Calculated properties

r2SCAN+rVV10 run on O-covered RuAl(110) at a coverage of 4.0 O atoms/nm², starting from the clean surface, 1.00 nm² surface cell (remark: a rebuilt layer, which a real surface needn't reach; from a provisional projection; r2SCAN+rVV10's magnetism here may be an artefact) finished: initial mean ICOHP of intact Al–Ru backbonds, surface Al later bonded to 1 added O = -1.80 eV, ⟨ICOHP⟩ of intact Al–Ru backbonds, after modification, surface Al with 1 added O = -1.95 eV